First-principles data

* TiVRuSi₂ (space group #26): PBEsol (remark: doubtful: the cell and its end members may not have kept one structure) ΔH_mix relative to Ti₂RuSi₂ (P4/mbm) and V₂RuSi₂ (P4/mbm) 9.253 meV per atom